DFT results

Compound & Symmetry & System & Functional & Result \\
\hline
Pd4NiCu3 & P4/mmm & - & r2SCAN & energy of formation -0.09 eV/atom \\
AuAlZn & P4/mmm & 2 + 2 superlattice & PBEsol & density of states within about 0.4 eV of the Fermi level 0.331 states/eV per atom \\
Ca1 Cd1 P1 & C2/m, no. 12 & - & HSE12 & theoretical band gap 1.65 eV \\
Ba2 Ca2 Cd1 Mg3 & Fmmm, no. 69 & 1 + 1 superlattice & PET-OMat-S (machine-learned potential) & volume 35.4 Å³/atom \\